DFT results

With r2SCAN, we obtain for BeHgZnS3 [Imm2] (+0.75% biaxial strain in the (100) plane) a lowest zone-center optical phonon frequency (negative if imaginary) of 33.10 cm^-1, a direction-averaged optical dielectric constant of 6.280 and a long-wavelength index of refraction (isotropic average) of 2.506.

Calculations on Mo₅NbRh₂ [P4̄m2] with PET-OMAD-S (machine-learned potential) yield an enthalpy of formation of 0.0 eV atom⁻¹.